Calculated properties

aqueous cleavage of the Si-O bond of SiF3-OSO2OH (a cluster model of SiO2 in sulfuric acid) by HF, extra explicit waters: 3, etchant: 1 M, mechanism: associative by ωB97M-V/SMD//B3LYP-D4 (remark: this method missed its lab check; no saddle was found, so a constrained structure stands in for it) -> electronic energy of TS2 (Si-O bond cleavage and H transfer) relative to the separated reactants -106.3 kJ/mol
the aqueous oxidation of the Ga-N bond of Ga(OH)2(H2O)-NH2 (a cluster model of GaN) by H2O2, 3 further explicit waters, etchant at 1 mol/L, multistep oxidation by ωB97M-V/SMD//B3LYP-D4 (remark: this method missed its lab check; probably too high, as this functional overestimates saddles with a long O-O bond; includes the metal's uptake of water; the metal may hold too few waters) -> electronic energy of the second transition state relative to the separated reactants (N-O forms, Ga-N breaks, O-O breaks and H transfer) 110.2 kJ/mol
cleavage of the Si–Cl bond in Si(SiH3)3–Cl (a cluster model of halogen-etched silicon) by H3PO4 in aqueous solution, extra explicit waters: 3, etchant: 1 M, mechanism: associative by ωB97M-V/SMD//B3LYP-D4 (remark: this method missed its lab check; no saddle was found, so a constrained structure stands in for it) -> ΔE_elec of the Si–Cl bond-breaking transition state TS2 vs. separated reactants 10.6 kJ/mol
Si-H oxidation of Si(OH)2F-H by HO2⁻(aq), stepwise oxidation mechanism, 3 additional explicit waters, etchant concentration 1 mol/L by ωB97M-V/SMD//B3LYP-D4 (remark: this method missed its lab check; probably too high, as this functional overestimates saddles with a long O-O bond) -> electronic energy of the second transition state relative to the separated reactants (H-O forms, Si-H breaks and O-O breaks) -12.2 kJ/mol
the aqueous cleavage of the Si-Si bond of SiF-Si at a corner of a ten-atom cage cut from silicon and capped with H, as on a (111) face (a cluster model of silicon) by F⁻, 3 further explicit waters, etchant at 1 mol/L, associative path by ωB97M-V/SMD//B3LYP-D4 (remark: this method missed its lab check; no saddle was found, so a constrained structure stands in for it) -> E_elec of the Si–Si cleavage transition state TS2 relative to the sum of the isolated reactant energies 1.9 kJ/mol, relative electronic energy of TS3 (Si–O bond forming, separated reactants = 0) 10.9 kJ/mol
Sn–O bond cleavage in Sn(CH3)(OH)2-OSn(OH)2CH3 (tin-oxo photoresist cluster model) by HCl in aqueous solution, 1 M pre-complexed etchant, +3 explicit H2O, new metal-ligand bond forms first by ωB97M-V/SMD//B3LYP-D4 (remark: this method missed its lab check; the vibrations don't confirm a saddle; includes the metal's uptake of water; the metal may hold too few waters; forms with a further bridge, which can be much lower, were left out) -> ΔE_elec of the Sn–O bond-breaking transition state TS2 vs. separated reactants -117.8 kJ/mol
aqueous cleavage of the Hf-N bond of Hf(NH2)3-NHHf(NH2)3 (a cluster model of a nitrogen-rich nitride of Hf) by HCl, 1 M pre-complexed etchant, +3 explicit H2O, new metal-ligand bond forms first by ωB97M-V/SMD//B3LYP-D4 (remark: this method missed its lab check; no saddle was found, so a constrained structure stands in for it; includes the metal's uptake of water; the metal may hold too few waters; forms with a further bridge, which can be much lower, were left out) -> ΔE_elec of the Hf–N bond-breaking transition state TS2 vs. separated reactants -504.0 kJ/mol
the aqueous cleavage of the Zn-O bond of Zn(OH)(H2O)2-OSn(OH)3 (a cluster model of an oxide of In, Ga, Zn or Sn, such as IGZO or ITO) by oxalic acid, 3 further explicit waters, etchant at 1 mol/L, a path on which the metal first binds the new group by ωB97M-V/SMD//B3LYP-D4 (remark: this method missed its lab check; the vibrations don't confirm a saddle; includes the metal's uptake of water; the metal may hold too few waters; forms with a further bridge, which can be much lower, were left out) -> relative electronic energy of TS2 (Zn–O bond forming, separated reactants = 0) -178.7 kJ/mol
NH3-facilitated reaction of water with Si(SiH3)2(OH)-SiH3 (a silicon cluster model) that breaks the Si–Si bond in aqueous solution, extra explicit waters: 3, etchant: 1 M, mechanism: associative by ωB97M-V/SMD//B3LYP-D4 (remark: this method missed its lab check; no saddle was found, so a constrained structure stands in for it) -> E_elec of the Si–Si cleavage transition state TS2 relative to the sum of the isolated reactant energies 10.5 kJ/mol
the aqueous cleavage of the Si-C bond of Si(OH)3-CH2SiH3 (a cluster model of SiC or SiCO) by acid hydrolysis with H3O⁺, 1 further explicit water, etchant at 1 mol/L, dissociative path by ωB97M-V/SMD//B3LYP-D4 (remark: this method missed its lab check; no saddle was found, so a constrained structure stands in for it; with so few waters the separated reactants lie too high, so the etchant seems too reactive) -> ΔE_elec of the Si–C bond-breaking transition state TS2 vs. separated reactants 98.3 kJ/mol, relative electronic energy of TS3 (Si–O bond forming, separated reactants = 0) 73.2 kJ/mol
aqueous reaction of water with the GaAs model cluster Ga(OH)2(H2O)-AsH2 that breaks the Ga–As bond, no further explicit waters, etchant at 1 mol/L, hydrolysis by ωB97M-V/SMD//B3LYP-D4 (remark: this method missed its lab check; no saddle was found, so a constrained structure stands in for it; includes the metal's uptake of water; the metal may hold too few waters) -> ΔE_elec of the Ga–As bond-breaking transition state TS2 vs. separated reactants 61.2 kJ/mol
Ge–H bond oxidation by peracetic acid (PAA) in water for the Ge(SiH3)2F-H cluster model of SiGe, stepwise oxidation mechanism, 3 additional explicit waters, etchant concentration 1 mol/L by ωB97M-V/SMD//B3LYP-D4 (remark: this method missed its lab check; probably too high, as this functional overestimates saddles with a long O-O bond) -> electronic energy of the second transition state relative to the separated reactants (Ge-O forms, H-O forms, Ge-H breaks and O-O breaks) 76.7 kJ/mol
oxidation of the germanium–hydrogen bond of Ge(OH)3-H with H2O2 in aqueous medium, stepwise oxidation mechanism, 3 additional explicit waters, etchant concentration 1 mol/L by ωB97M-V/SMD//B3LYP-D4 (remark: this method missed its lab check; probably too high, as this functional overestimates saddles with a long O-O bond) -> electronic energy of the second transition state relative to the separated reactants (H-O forms, Ge-H breaks and O-O breaks) 80.0 kJ/mol
aqueous cleavage of the Si-Si bond of Si(OH)-Si at a corner of a ten-atom cage cut from silicon and capped with H, as on a (111) face (a cluster model of silicon) by HF, extra explicit waters: 3, etchant: 1 M, mechanism: associative by ωB97M-V/SMD//B3LYP-D4 (remark: this method missed its lab check; no saddle was found, so a constrained structure stands in for it) -> E_elec of the Si–Si cleavage transition state TS2 relative to the sum of the isolated reactant energies 35.0 kJ/mol
In–O bond cleavage in In(OH)2(H2O)-OIn(OH)2(H2O) (In2O3 cluster model) by HF2⁻ and NH4⁺ in aqueous solution, 1 M pre-complexed etchant, +3 explicit H2O, new metal-ligand bond forms first by ωB97M-V/SMD//B3LYP-D4 (remark: this method missed its lab check; no saddle was found, so a constrained structure stands in for it; includes the metal's uptake of water; the metal may hold too few waters; forms with a further bridge, which can be much lower, were left out) -> ΔE_elec of the In–O bond-breaking transition state TS2 vs. separated reactants -108.6 kJ/mol
Ge-Ge bond oxidation by HO2⁻ in water (Ge cluster model GeHF2-GeH3), stepwise oxidation mechanism, 3 additional explicit waters, etchant concentration 1 mol/L by ωB97M-V/SMD//B3LYP-D4 (remark: this method missed its lab check; probably too high, as this functional overestimates saddles with a long O-O bond) -> electronic energy of the second transition state relative to the separated reactants (Ge-O forms, Ge-Ge breaks, O-O breaks and H transfer) 3.8 kJ/mol
the aqueous cleavage of the B-O bond of [B(OH)F2-OSiH3]⁻ (a cluster model of borosilicate glass) by water (helped by H3PO4), 3 further explicit waters, etchant at 1 mol/L, dissociative path by ωB97M-V/SMD//B3LYP-D4 (remark: this method missed its lab check; no saddle was found, so a constrained structure stands in for it) -> relative electronic energy of TS2 (B–O bond forming, separated reactants = 0) 3.5 kJ/mol
the aqueous cleavage of the Si-N bond of SiH3-NHSiH3 (a cluster model of hydrogen-rich nitride or polysilazane) by HF2⁻, 3 further explicit waters, etchant at 1 mol/L, associative path by ωB97M-V/SMD//B3LYP-D4 (remark: this method missed its lab check; no saddle was found, so a constrained structure stands in for it) -> ΔE_elec of the Si–N bond-breaking transition state TS2 vs. separated reactants -36.4 kJ/mol
the aqueous oxidation of the Ge-H bond of Ge(GeH3)(OH)2-H (a cluster model of germanium) by HO2⁻, 3 further explicit waters, etchant at 1 mol/L, multistep oxidation by ωB97M-V/SMD//B3LYP-D4 (remark: this method missed its lab check; probably too high, as this functional overestimates saddles with a long O-O bond) -> electronic energy of the second transition state relative to the separated reactants (H-O forms, Ge-H breaks and O-O breaks) 50.8 kJ/mol
aqueous cleavage of the Ti-N bond of Ti(NH2)3-NHTi(NH2)3 (a cluster model of a nitrogen-rich nitride of Ti) by F⁻, explicit solvation by 3 further H2O, 1 mol dm⁻³ etchant, mechanism in which the metal first coordinates the new ligand by ωB97M-V/SMD//B3LYP-D4 (remark: this method missed its lab check; no saddle was found, so a constrained structure stands in for it; includes the metal's uptake of water; the metal may hold too few waters; forms with a further bridge, which can be much lower, were left out) -> ΔE_elec of the Ti–N bond-breaking transition state TS2 vs. separated reactants -375.3 kJ/mol
the aqueous oxidation of the Si-H bond of SiF3-H by HO2⁻, 3 further explicit waters, etchant at 1 mol/L, multistep oxidation by ωB97M-V/SMD//B3LYP-D4 (remark: this method missed its lab check; probably too high, as this functional overestimates saddles with a long O-O bond) -> electronic energy of the second transition state relative to the separated reactants (H-O forms, Si-H breaks and O-O breaks) -29.4 kJ/mol
the aqueous oxidation of the In-N bond of In(OH)2(H2O)-NH2 (a cluster model of InN) by H2O2, 3 further explicit waters, etchant at 1 mol/L, multistep oxidation by ωB97M-V/SMD//B3LYP-D4 (remark: this method missed its lab check; probably too high, as this functional overestimates saddles with a long O-O bond; includes the metal's uptake of water; the metal may hold too few waters) -> electronic energy of the second transition state relative to the separated reactants (In-O forms, N-O forms, In-N breaks and O-O breaks) 75.5 kJ/mol
wet-chemical oxidation of the Si-H bond in a SiH(SiH3)2-H cluster representing silicon by aqueous HO2⁻, stepwise oxidation mechanism, 3 additional explicit waters, etchant concentration 1 mol/L by ωB97M-V/SMD//B3LYP-D4 (remark: this method missed its lab check; probably too high, as this functional overestimates saddles with a long O-O bond) -> electronic energy of the second transition state relative to the separated reactants (H-O forms, Si-H breaks, O-O breaks and H transfer) 35.2 kJ/mol
the aqueous cleavage of the Si-C bond of Si(CH2SiH3)2F-CH2SiH3 (a cluster model of SiC or SiCO) by acid hydrolysis with H3O⁺, 3 further explicit waters, etchant at 1 mol/L, direct path with no adduct by ωB97M-V/SMD//B3LYP-D4 (remark: this method missed its lab check; no saddle was found, so a constrained structure stands in for it; probably too high, as the hydronium must stay beside the bond) -> electronic energy of the second transition state relative to the separated reactants (Si-O forms, Si-C breaks and H transfer) 107.4 kJ/mol